{"formula": "amorphous In-Ga-Zn oxide (In:Ga:Zn = 5:1:3)", "case": "O atom (bonded to 2 In and 1 Zn; to 3 In and 1 Zn without the defect; 2.40 Å from the defect) at interstitial H (charge -1; as a hydroxyl; nearest metals In at 2.3 Å, Zn at 2.5 Å, In at 2.5 Å, In at 2.7 Å and Zn at 3.0 Å)", "xc": "r2SCAN", "remark": "not checked against measurements; a learned potential made the glass; metals trap two of the electrons, and in HSE06 such forms are almost never as stable as charge +1; includes a lasting rearrangement of the glass; without the cell's charged background, about 0.2 eV higher per unit of positive charge; with the core hole its sign may differ", "O 1s BE shift (initial state only) vs. mean O BE of the defect-free film [eV]": -0.27, "defect-induced initial-state shift in the O 1s binding energy of the same atom [eV]": -0.64}
{"formula": "amorphous multicomponent oxide with In, Ga and Zn cations in a mole ratio of 4:1:1", "case": "O atom (bonded to 4 In; 3.81 Å from the defect) (the higher in shift of 2 such) at an O vacancy holding one H (charge -1; as H on metal; the missing O was bonded to 1 In and 2 Ga; nearest metals Ga at 1.6 Å, In at 1.7 Å, Ga at 2.1 Å, In at 3.5 Å and In at 3.6 Å)", "xc": "r2SCAN", "remark": "not checked against measurements; a learned potential made the glass; it may ionize in a larger cell; metals trap two of the electrons, and in HSE06 such forms are almost never as stable as charge +1; without the cell's charged background, about 0.2 eV higher per unit of positive charge; with the core hole its sign may differ", "O 1s BE shift (initial state only) vs. mean O BE of the defect-free film [eV]": 0.32, "defect-induced initial-state shift in the O 1s binding energy of the same atom [eV]": -0.12}
{"formula": "In-Ga-O in the amorphous phase (In:Ga at. ratio 2:1)", "case": "O atom (bonded to 3 In; 3.31 Å from the defect) at an O vacancy holding one H (charge +1; as H on metal; the missing O was bonded to 1 In and 2 Ga; nearest metals In at 1.6 Å, Ga at 1.9 Å, Ga at 3.2 Å, In at 3.2 Å and Ga at 3.3 Å)", "xc": "r2SCAN", "remark": "not checked against measurements; a learned potential made the glass; includes a lasting rearrangement of the glass; without the cell's charged background, about 0.2 eV higher per unit of positive charge; with the core hole its sign may differ", "O 1s BE shift (initial state only) vs. mean O BE of the defect-free film [eV]": -0.21, "defect-induced initial-state shift in the O 1s binding energy of the same atom [eV]": -0.10}
{"formula": "amorphous In-Ga-Zn oxide (In:Ga:Zn = 2:1:3)", "case": "O atom (bonded to 3 In and 1 Zn; 2.90 Å from the defect) at interstitial H (charge -1; as H on metal; nearest metals Zn at 1.7 Å, Zn at 1.9 Å, Zn at 2.5 Å, Zn at 2.8 Å and Zn at 3.1 Å)", "xc": "r2SCAN", "remark": "not checked against measurements; a learned potential made the glass; usually not the lowest form at this charge; includes a lasting rearrangement of the glass; without the cell's charged background, about 0.2 eV higher per unit of positive charge; with the core hole its sign may differ", "O 1s BE shift (initial state only) vs. mean O BE of the defect-free film [eV]": -0.33, "defect-induced initial-state shift in the O 1s binding energy of the same atom [eV]": -0.17}
{"formula": "In-Zn-O in the amorphous phase (In:Zn at. ratio 2:1)", "case": "O atom (bonded to 2 In and 1 Zn; to 2 In and 2 Zn without the defect; 3.45 Å from the defect) at interstitial H (charge -1; as a hydroxyl; nearest metals Zn at 2.3 Å, In at 2.5 Å, In at 2.7 Å, In at 2.8 Å and In at 2.9 Å)", "xc": "r2SCAN", "remark": "not checked against measurements; a learned potential made the glass; it may ionize in a larger cell; metals trap two of the electrons, and in HSE06 such forms are almost never as stable as charge +1; without the cell's charged background, about 0.2 eV higher per unit of positive charge; with the core hole its sign may differ", "O 1s BE shift (initial state only) vs. mean O BE of the defect-free film [eV]": -0.49, "defect-induced initial-state shift in the O 1s binding energy of the same atom [eV]": -0.60}
{"formula": "amorphous multicomponent oxide with In, Ga and Zn cations in a mole ratio of 5:1:6", "case": "O atom (bonded to 2 In and 2 Zn; 2.85 Å from the defect) at an O vacancy holding two H (charge 0; as two H on metals; the missing O was bonded to 1 In and 2 Zn; nearest metals Zn at 1.9 Å, In at 2.1 Å, Zn at 2.1 Å, Zn at 2.8 Å and Zn at 3.0 Å)", "xc": "r2SCAN", "remark": "not checked against measurements; a learned potential made the glass; includes a lasting rearrangement of the glass; with the core hole its sign may differ", "O 1s BE shift (initial state only) vs. mean O BE of the defect-free film [eV]": 0.04, "defect-induced initial-state shift in the O 1s binding energy of the same atom [eV]": -0.01}
{"formula": "In-Zn-O in the amorphous phase (In:Zn at. ratio 5:1)", "case": "O atom (neighbours In at 2.08 Å (which has 5 O), In at 2.09 Å (5 O), Zn at 2.18 Å (5 O), In at 2.38 Å (5 O); 1.88 Å from the defect) at an O vacancy (charge +2; the missing O was bonded to 2 In and 1 Zn; nearest metals Zn at 2.3 Å, In at 2.3 Å, In at 2.5 Å, Zn at 3.0 Å and Zn at 3.1 Å)", "xc": "r2SCAN", "remark": "not checked against measurements; a learned potential made the glass; without the cell's charged background, about 0.2 eV higher per unit of positive charge; with the core hole its sign may differ", "O 1s BE shift (initial state only) vs. mean O BE of the defect-free film [eV]": 0.68, "defect-induced initial-state shift in the O 1s binding energy of the same atom [eV]": 1.08}
{"formula": "In-Zn-O in the amorphous phase (In:Zn at. ratio 1:3)", "case": "O atom (bonded to 1 In and 2 Zn; to 1 In and 3 Zn without the defect; 1.47 Å from the defect) at interstitial H (charge +1; as a hydroxyl; nearest metals Zn at 2.4 Å, Zn at 2.4 Å, Zn at 2.5 Å, Zn at 2.5 Å and In at 3.0 Å)", "xc": "r2SCAN", "remark": "not checked against measurements; a learned potential made the glass; includes a lasting rearrangement of the glass; without the cell's charged background, about 0.2 eV higher per unit of positive charge; with the core hole its sign may differ", "O 1s BE shift (initial state only) vs. mean O BE of the defect-free film [eV]": -0.30, "defect-induced initial-state shift in the O 1s binding energy of the same atom [eV]": 0.13}
{"formula": "amorphous In-Ga oxide (In:Ga = 1:5)", "case": "O atom (bonded to 1 In and 2 Ga; 3.57 Å from the defect) at interstitial H (charge +1; as a hydroxyl; nearest metals Ga at 2.5 Å, Ga at 2.6 Å, In at 2.7 Å, Ga at 3.2 Å and Ga at 3.4 Å)", "xc": "r2SCAN", "remark": "not checked against measurements; a learned potential made the glass; includes a lasting rearrangement of the glass; without the cell's charged background, about 0.2 eV higher per unit of positive charge; with the core hole its sign may differ", "O 1s BE shift (initial state only) vs. mean O BE of the defect-free film [eV]": -0.48, "defect-induced initial-state shift in the O 1s binding energy of the same atom [eV]": 0.18}
{"formula": "amorphous multicomponent oxide with In, Ga and Zn cations in a mole ratio of 3:1:1", "case": "O atom (bonded to 3 In; 3.65 Å from the defect) at an O vacancy (charge +2; the missing O was bonded to 2 In, 1 Ga and 1 Zn; nearest metals Zn at 2.3 Å, In at 2.5 Å, In at 2.7 Å, Ga at 2.9 Å and In at 3.1 Å)", "xc": "r2SCAN", "remark": "not checked against measurements; a learned potential made the glass; without the cell's charged background, about 0.2 eV higher per unit of positive charge; with the core hole its sign may differ", "O 1s BE shift (initial state only) vs. mean O BE of the defect-free film [eV]": -0.17, "defect-induced initial-state shift in the O 1s binding energy of the same atom [eV]": -0.04}
{"formula": "In-Ga-O in the amorphous phase (In:Ga at. ratio 3:1)", "case": "interstitial H (charge +1)", "xc": "r2SCAN", "remark": "not checked against measurements; a learned potential made the glass; without the cell's charged background, about 0.2 eV higher per unit of positive charge; with the core hole its sign may differ; some sites aren't minima in HSE06; some sites include a lasting rearrangement of the glass", "defect-induced change in the average initial-state 1s binding energy of the same non-hydroxyl oxygen atoms within 4 Å of the defect (mean across 33 sites) [eV]": 0.09, "initial-state chemical shift of the O 1s binding energy (average for O up to 4 Å from the defect, OH groups excluded, relative to their own defect-free values, lower end of the range over 33 sites) [eV]": -0.03, "initial-state O 1s BE shift (avg. over non-OH O within 4 Å of the defect vs. same atoms without it, max. of 33 sites) [eV]": 0.23}
{"formula": "amorphous Ga-Zn oxide (Ga:Zn = 2:1)", "case": "O atom (neighbours Ga at 1.85 Å (which has 4 O), Ga at 1.87 Å (3 O), Zn at 1.93 Å (4 O); 2.94 Å from the defect) at an O vacancy holding one H (charge -1; as H on metal; the missing O was bonded to 3 Ga; nearest metals Ga at 1.7 Å, Ga at 1.8 Å, Ga at 2.2 Å, Zn at 2.9 Å and Ga at 3.1 Å)", "xc": "r2SCAN", "remark": "not checked against measurements; a learned potential made the glass; metals trap two of the electrons; without the cell's charged background, about 0.2 eV higher per unit of positive charge; with the core hole its sign may differ", "O 1s BE shift (initial state only) vs. mean O BE of the defect-free film [eV]": -0.43, "defect-induced initial-state shift in the O 1s binding energy of the same atom [eV]": -0.48}
{"formula": "amorphous In-Ga-Zn oxide (In:Ga:Zn = 1:4:1)", "case": "O atom (bonded to 1 In, 1 Ga and 2 Zn; 2.72 Å from the defect) at an O vacancy with one H 2.5 Å away (charge +1; as H on metal; the missing O was bonded to 3 Ga; the metals nearest to the vacant site are Ga at 1.8 Å, Ga at 2.2 Å, Ga at 2.3 Å, Zn at 2.8 Å and Ga at 3.1 Å)", "xc": "r2SCAN", "remark": "not checked against measurements; a learned potential made the glass; without the cell's charged background, about 0.2 eV higher per unit of positive charge; with the core hole its sign may differ", "O 1s BE shift (initial state only) vs. mean O BE of the defect-free film [eV]": -0.17, "defect-induced initial-state shift in the O 1s binding energy of the same atom [eV]": -0.37}
{"formula": "In-Ga-O in the amorphous phase (In:Ga at. ratio 1:2)", "case": "O atom (bonded to 2 In and 1 Ga; 3.37 Å from the defect) at interstitial H (charge -1; as a hydroxyl; nearest metals Ga at 2.3 Å, Ga at 2.5 Å, Ga at 2.5 Å, Ga at 2.6 Å and In at 3.0 Å)", "xc": "r2SCAN", "remark": "not checked against measurements; a learned potential made the glass; metals trap two of the electrons, and in HSE06 such forms are almost never as stable as charge +1; includes a lasting rearrangement of the glass; without the cell's charged background, about 0.2 eV higher per unit of positive charge; with the core hole its sign may differ", "O 1s BE shift (initial state only) vs. mean O BE of the defect-free film [eV]": -0.30, "defect-induced initial-state shift in the O 1s binding energy of the same atom [eV]": -0.06}
{"formula": "amorphous multicomponent oxide with In, Ga and Zn cations in a mole ratio of 2:3:1", "case": "O atom (neighbours Ga at 1.86 Å (which has 4 O), Ga at 2.09 Å (6 O), In at 2.22 Å (5 O), In at 2.33 Å (5 O); 3.44 Å from the defect) at an O vacancy holding one H (charge -1; as H on metal; the missing O was bonded to 2 In and 2 Ga; nearest metals Ga at 1.8 Å, In at 2.4 Å, Ga at 2.5 Å, In at 3.1 Å and In at 3.3 Å)", "xc": "r2SCAN", "remark": "not checked against measurements; a learned potential made the glass; it may ionize in a larger cell; metals trap two of the electrons, and in HSE06 such forms are almost never as stable as charge +1; without the cell's charged background, about 0.2 eV higher per unit of positive charge; with the core hole its sign may differ", "O 1s BE shift (initial state only) vs. mean O BE of the defect-free film [eV]": 0.30, "defect-induced initial-state shift in the O 1s binding energy of the same atom [eV]": 0.68}
{"formula": "amorphous multicomponent oxide with In, Ga and Zn cations in a mole ratio of 3:2:1", "case": "O atom (bonded to 4 In; 2.98 Å from the defect) at an O vacancy (charge 0; the missing O was bonded to 3 In; nearest metals In at 1.9 Å, In at 1.9 Å, In at 2.5 Å, In at 3.0 Å and Ga at 3.4 Å)", "xc": "r2SCAN", "remark": "not checked against measurements; a learned potential made the glass; with the core hole its sign may differ", "O 1s BE shift (initial state only) vs. mean O BE of the defect-free film [eV]": 0.71, "defect-induced initial-state shift in the O 1s binding energy of the same atom [eV]": 0.43}